Computed values

[GGA-PBEsol] AgTlSe2 (space group R3m): formation energy = -0.12 eV per atom
[r²SCAN] Mg3P2 (space group P-3m1): formation energy = -0.78 eV per atom [experimental value: Mg3P2 (cubic, Ia-3): formation enthalpy -466 kJ/mol]
[GGA-PBEsol] Hf3Sb2S3 (space group P-62m): formation energy = -0.99 eV per atom
[r²SCAN] AlIn2GaO6 (space group R3): formation energy = -2.19 eV per atom
[GGA-PBE] iron(III) oxychloride (FeOCl), ultrathin sheet (remark: not the ground state; doubtful: it includes the strain energy of another functional's geometry): formation energy = -0.93 eV per atom
[optB88-vdW] HfW2Ge3Si3 (space group I4mm): formation energy = -0.07 eV per atom
[WC] zirconium orthogermanate (ZrGeO4) (space group P-4m2) (remark: doubtful: it includes the strain energy of another functional's geometry): formation energy = -2.37 eV per atom
[GGA-PBE] Mg2PrNiAu (space group P4/nmm): formation energy = -0.29 eV per atom
[WC] BeCd3O4 (space group I-42m): formation energy = -1.44 eV per atom
[r²SCAN] C40 moly disilicide: formation energy = -0.44 eV per atom [experimental value: MoSi2 (I4/mmm): formation enthalpy -130 kJ/mol, or -0.449 eV/atom]
[GGA-PBE] MgZrCl3 (space group Cmcm) (remark: doubtful: a missing or small moment may come from starting with too little spin, or none): formation energy = -0.86 eV per atom
[GGA-PBE] Co3NiSi8 (space group Pmmm) (remark: doubtful: it includes the strain energy of another functional's geometry): formation energy = -0.46 eV per atom
[SCAN] NbW4 (space group R-3m) (remark: doubtful: it includes the strain energy of another functional's geometry): formation energy = -0.02 eV per atom
[r²SCAN] trirutile cobalt(II) tantalate, spins ferromagnetic: formation energy = -2.73 eV per atom
[GGA-PBEsol] Ga2NP (space group R3m): formation energy = -0.24 eV per atom
[GGA-PBE] SnGeS2 (space group R-3m): formation energy = -0.30 eV per atom
[GGA-PBEsol] BaPbZr2O6 (space group Pmm2): formation energy = -2.98 eV per atom
[revPBE+D3(BJ)] SiGe3 (space group P3m1): formation energy = 0.03 eV per atom
[rVV10] TaWS4 (space group P-6m2): formation energy = -1.00 eV per atom
[GGA-PBE] SbY3O6 (space group R3) (remark: doubtful: it includes the strain energy of another functional's geometry): formation energy = -2.88 eV per atom
[LDA] PbZnSe2 (space group I4/mcm) (remark: doubtful: it includes the strain energy of another functional's geometry): formation energy = -0.46 eV per atom
[SevenNet-0 (machine-learned potential)] Na6O2ClBr (space group P4/mmm): formation energy = -1.47 eV per atom
[r2SCAN+D3(BJ)-ATM+SOC] In3B5N8 (space group P3m1) (remark: doubtful: it includes the strain energy of another functional's geometry): formation energy = 0.12 eV per atom
[GGA-PBEsol] Cu2GaAlO4 (space group P-3m1): formation energy = -1.74 eV per atom
[SevenNet-l3i5 (machine-learned potential)] carbon dioxide (CO2) (space group P6_222): formation energy = -0.60 eV per atom
[MACE-MPA-0 (machine-learned potential)] CsScOS (space group Pmm2): formation energy = -2.02 eV per atom
[r2SCAN+rVV10] HfZr2GeO8 (space group Amm2) (remark: doubtful: it includes the strain energy of another functional's geometry): formation energy = -3.26 eV per atom
[PBE+D3(BJ)] Sb2GaP2As (space group Cm) (remark: doubtful: it includes the strain energy of another functional's geometry): formation energy = 0.13 eV per atom
[GGA-PBEsol] HfPtS2Te2 (space group Cm): formation energy = -0.75 eV per atom
[GGA-PBEsol] BaHgAs (space group P6_3/mmc): formation energy = -0.68 eV per atom
[rSCAN] Bi2SbS3 (space group P-3m1) (remark: doubtful: it includes the strain energy of another functional's geometry): formation energy = -0.03 eV per atom
[r²SCAN] ScVH2 (space group Pmmm) (remark: doubtful: it includes the strain energy of another functional's geometry): formation energy = -0.26 eV per atom